Calculated properties

formula & space group & functional & result \\
\hline
Sn₄CuRh₂ & R3̄m & r²SCAN & ⟨V_Bader⟩(Rh) 20.2 Å³; ⟨V_Bader⟩(Cu) 14.9 Å³; ⟨V_Bader⟩(Sn) 21.2 Å³ \\
AgLaPoS & R3̄m & r²SCAN+rVV10 & ⟨V_Bader⟩(La) 22.4 Å³; ⟨V_Bader⟩(Ag) 23.9 Å³; ⟨V_Bader⟩(Po) 39.3 Å³; ⟨V_Bader⟩(S) 30.3 Å³ \\
USrTl₂F₈ & Pmmm & r²SCAN+U & ⟨V_Bader⟩(Tl) 29.3 Å³; ⟨V_Bader⟩(Sr) 17.1 Å³; ⟨V_Bader⟩(U) 16.3 Å³; ⟨V_Bader⟩(F) 15.2 Å³ \\
UNaK₂Te₄ & P2/m & r²SCAN+rVV10 & ⟨V_Bader⟩(K) 22.7 Å³; ⟨V_Bader⟩(Na) 10.0 Å³; ⟨V_Bader⟩(U) 22.4 Å³; ⟨V_Bader⟩(Te) 51.9 Å³ \\
La2GaAl3 & Fmmm & r²SCAN & ⟨V_Bader⟩(La) 25.0 Å³; ⟨V_Bader⟩(Ga) 31.9 Å³; ⟨V_Bader⟩(Al) 23.2 Å³ \\
Ga₂Cu₂Sr₃ & Pbcm & r²SCAN & ⟨V_Bader⟩(Sr) 21.6 Å³; ⟨V_Bader⟩(Cu) 23.2 Å³; ⟨V_Bader⟩(Ga) 32.8 Å³ \\
Al₃MnZr₃Ge₂ & P6̄2m & r²SCAN & ⟨V_Bader⟩(Zr) 15.5 Å³; ⟨V_Bader⟩(Mn) 24.3 Å³; ⟨V_Bader⟩(Al) 10.4 Å³; ⟨V_Bader⟩(Ge) 26.3 Å³ \\
NiRuZnGe & F-43m & r²SCAN & ⟨V_Bader⟩(Ni) 11.4 Å³; ⟨V_Bader⟩(Ru) 15.9 Å³; ⟨V_Bader⟩(Zn) 10.3 Å³; ⟨V_Bader⟩(Ge) 13.0 Å³ \\
MgIn12Bi6 & R-3m & r²SCAN+rVV10 & ⟨V_Bader⟩(Mg) 7.8 Å³; ⟨V_Bader⟩(In) 26.7 Å³; ⟨V_Bader⟩(Bi) 35.5 Å³ \\
W6Ni6C & Fd-3m & r²SCAN & ⟨V_Bader⟩(W) 14.3 Å³; ⟨V_Bader⟩(Ni) 10.6 Å³; ⟨V_Bader⟩(C) 9.8 Å³ \\
Pd₂₀Sr₃P₆ & Fm3̄m & r²SCAN & ⟨V_Bader⟩(Sr) 15.8 Å³; ⟨V_Bader⟩(Pd) 17.1 Å³; ⟨V_Bader⟩(P) 12.8 Å³ \\
C₁₉H₁₅N₂P & P1̄ & r²SCAN+rVV10 & ⟨V_Bader⟩(C) 11.3 Å³; ⟨V_Bader⟩(H) 6.4 Å³; ⟨V_Bader⟩(P) 17.7 Å³; ⟨V_Bader⟩(N) 18.5 Å³ \\